Simulation summary

According to HISS, an O-vacancy defect close to the HfO2-on-InP(001) interface (InP termination: In) (1.2 Å into the amorphous HfO2 from interface 1, the upper cation-terminated (001) face of InP against HfO2, at a site bonded to 2 Hf + 1 In) (remark: one site in one model; a metastable level in HSE06; a nearby site is lower; a lower state of another sort isn't counted; a lower structure may be missing; the same calculation in HSE06 missed its lab check) has a thermodynamic charge-state transition energy (+2/+1) from the valence band top of InP of 1.33 eV.

At the HISS level, H interstitial in the interfacial region of Al2O3 on In-terminated (001) InP (6.1 Å into the InP from interface 2, the lower cation-terminated (001) face of InP against Al2O3, bonded to 1 P at charge +1, bonded to 1 In at charge -1) (remark: one site in one model; one charge is only metastable; the same calculation in HSE06 missed its lab check) shows a thermodynamic charge-state transition energy (+1/0) from the valence band top of InP of 1.79 eV.